Calculated properties

At the r2SCAN+rVV10 level, a top Al atom (originally bonded to 3 F and 3 O) carrying 2 Me2amd (the surface has 2 F fewer; Me2amd = N,N'-dimethylacetamidinate) on fluorinated α-phase Al2O3(0001) with 10.2 F per square nanometre (for a reconstructed variant of the surface, lateral cell area 1.37 nm²) (remark: the starting site has a lower form; the surface has many rebuilt forms, and lower ones may exist) shows a Bader charge of the Al atom of 2.58 e, a total Bader charge of the ligands of -1.56 e, an outward displacement of the Al atom of 0.03 Å, a length of the Al atom's shortest bond to the surface of 1.78 Å and a number of the Al atom's remaining bonds to the surface of 4.